DFT results

formula & system & functional & remark & oxygen-17 quadrupolar coupling C_Q [MHz] \\
\hline
amorphous InGaZnO4 (cooled at 270 K/ps) & O atom (bonded to 2 In and 2 Ga at 1.86 to 2.26 Å), defect-free, quenched sample 1 & HSE06 on r2SCAN geometries & such values missed their lab check; a learned potential made the glass; the sign means little, as η is near 1 & 2.41 \\